Calculated properties

zircon-type ZrSiO₄ / the Bethe-Salpeter equation (on r2SCAN's bands) / lowest singlet exciton binding energy from the Bethe–Salpeter equation 1.082 eV / energy difference ΔE between the first non-dark singlet state and the lowest singlet state 0.000 meV / exciton singlet–triplet splitting 105.5 meV
Li₃Zn₂SbO₆ (C2/m) / the Bethe-Salpeter equation (on r2SCAN's bands) / lowest singlet exciton binding energy from the Bethe–Salpeter equation 0.491 eV / energy separation from S1 to the first bright excitonic state 281 meV / energy difference ΔE between the first non-dark singlet state and the lowest singlet state 281 meV / total oscillator strength f_tot of the first bright exciton 0.19 per nm³ / first bright exciton's oscillator strength in its most strongly absorbed polarisation 0.6 per nm³ / exciton singlet–triplet splitting 109.1 meV
ilmenite-type ZnTiO3 (R-3), gap: HSE06 / the Bethe-Salpeter equation (on r2SCAN's bands) / lowest singlet exciton binding energy from the Bethe–Salpeter equation 0.561 eV / energy separation from S1 to the first bright excitonic state 128 meV / energy difference ΔE between the first non-dark singlet state and the lowest singlet state 25 meV / total oscillator strength f_tot of the first bright exciton 4.84 per nm³ / first bright exciton's oscillator strength in its most strongly absorbed polarisation 7.3 per nm³ / exciton singlet–triplet splitting 135.1 meV
orthorhombic MgGeN₂ (Pna2₁), gap: HSE06 / the Bethe-Salpeter equation (on r2SCAN's bands) / lowest singlet exciton binding energy from the Bethe–Salpeter equation 0.157 eV / energy separation from S1 to the first bright excitonic state 0.000 meV / energy difference ΔE between the first non-dark singlet state and the lowest singlet state 0.000 meV
Na3OBr (Pm-3m), gap: HSE06 / the Bethe-Salpeter equation (on r2SCAN's bands) / lowest singlet exciton binding energy from the Bethe–Salpeter equation 0.574 eV / energy separation from S1 to the first bright excitonic state 0.000 meV / energy difference ΔE between the first non-dark singlet state and the lowest singlet state 0.000 meV / total oscillator strength f_tot of the first bright exciton 1.97 per nm³ / first bright exciton's oscillator strength in its most strongly absorbed polarisation 2.0 per nm³
Mg2Ge3O8 (C2/m), gap: HSE06 / the Bethe-Salpeter equation (on r2SCAN's bands) / lowest singlet exciton binding energy from the Bethe–Salpeter equation 0.479 eV / energy separation from S1 to the first bright excitonic state 27 meV / energy difference ΔE between the first non-dark singlet state and the lowest singlet state 27 meV / total oscillator strength f_tot of the first bright exciton 0.91 per nm³ / first bright exciton's oscillator strength in its most strongly absorbed polarisation 2.7 per nm³ / exciton singlet–triplet splitting 101.8 meV
Ca₂V₂O₇ (P1̄), gap: G0W0 / the Bethe-Salpeter equation (on r2SCAN's bands) / lowest singlet exciton binding energy from the Bethe–Salpeter equation 2.017 eV / energy separation from S1 to the first bright excitonic state 739 meV / energy difference ΔE between the first non-dark singlet state and the lowest singlet state 336 meV / total oscillator strength f_tot of the first bright exciton 0.29 per nm³ / first bright exciton's oscillator strength in its most strongly absorbed polarisation 0.9 per nm³ / exciton singlet–triplet splitting 218.2 meV
Na2TiGeO5 (P4/nmm), gap: HSE06 / the Bethe-Salpeter equation (on r2SCAN's bands) / lowest singlet exciton binding energy from the Bethe–Salpeter equation 1.781 eV / energy separation from S1 to the first bright excitonic state 509 meV / energy difference ΔE between the first non-dark singlet state and the lowest singlet state 207 meV / total oscillator strength f_tot of the first bright exciton 2.67 per nm³ / first bright exciton's oscillator strength in its most strongly absorbed polarisation 4.0 per nm³ / exciton singlet–triplet splitting 332.9 meV